Calculated properties

When a (100)-oriented ZrNiSi2 surface [Pmn2_1] (7.7 Å film) is calculated with DFT-PBE, the work function φ is 4.01 eV.